The (11-20) face of tantalum vanadium gallium carbide (TaV3Ga2C2) in P3m1, #156 (slab thickness = 7.4 Å) was studied in GGA-PBEsol, where its surface energy equals 2.94 J/m².
Within HISS+SOC, a Se dopant on a Te site (SeTe) in a sheet of GeTe (dopant: Se, 25%) is found to have a calculated widest gap near the Fermi level of 2.430 eV and a calculated gap between filled and empty levels of 2.430 eV.
Within GGA-PBEsol, intermetallic Zr2InAl in Pmmm, #47 is found to have a lowest optical phonon at the zone centre (negative if imaginary) of 102.2 cm⁻¹.
Within HSE12s, a (101)-oriented intermetallic Au2In surface in I4/mcm, #140 (slab thickness = 6.8 Å) (remark: doubtful: it includes the strain energy of another functional's geometry) is found to have a surface energy of 0.60 J/m².